First-principles data

In2Te (C2/m, no. 12) | DFT-PBEsol | cell length a: 13.11 angstrom | b: 4.367 angstrom | c-axis length: 6.502 angstrom | mass density: 6.707 g/cm³ | average nearest-neighbor distance: 3.057 angstrom | lattice parameter β (conventional cell): 108.2 °; vs experiment: In2Te (phase not stated): density = 6.47 g/cm³
In4Al2NP5 (Pm) | DFT (r2SCAN) | cell length a: 6.865 angstrom | b: 3.967 angstrom | c-axis length: 9.718 angstrom
Ni2Pt2Co3Fe3 (Pm, no. 6), Cu substitutional on Pt (14-fold site), site fraction 1/6 | DFT-PBEsol | cell length a: 6.340 angstrom | b: 2.702 angstrom | c-axis length: 6.823 angstrom | average nearest-neighbor distance at the 14-coordinate dopant site: 2.691 angstrom | ΔV/V (per-atom volumes): -1.006 %
CaSrPI (R3m, no. 160), Y substitutional on Ca, site fraction 1/7 | DFT (r2SCAN) | cell length a: 4.392 angstrom | c-axis length: 22.83 angstrom | average nearest-neighbor distance at the 3-coordinate dopant site: 2.747 angstrom | ΔV/V (per-atom volumes): -1.609 %
GaIr3Y2 (R-3m, no. 166), Ge substitutional on Ga, site fraction 1/4 | DFT (r2SCAN) | cell length a: 5.545 angstrom | c-axis length: 12.05 angstrom | average nearest-neighbor distance at the 6-coordinate dopant site: 2.557 angstrom | ΔV/V (per-atom volumes): -0.088 %
Ga3In5As4Sb4 (P1, no. 1) | DFT (r2SCAN) | cell length a: 4.354 angstrom | b: 7.579 angstrom | c-axis length: 14.94 angstrom
NiPt2Ta (F222, no. 22) | DFT (r2SCAN) | cell length a: 5.418 angstrom | b: 5.419 angstrom | c-axis length: 7.913 angstrom | mass density: 18.01 g/cm³ | average nearest-neighbor distance: 2.709 angstrom | average distance d_avg from Ta to the 12 nearest atoms: 2.739 angstrom
Cu2WTi3 (P4/mmm, no. 123) | DFT (r2SCAN) | cell length a: 3.159 angstrom | c-axis length: 8.953 angstrom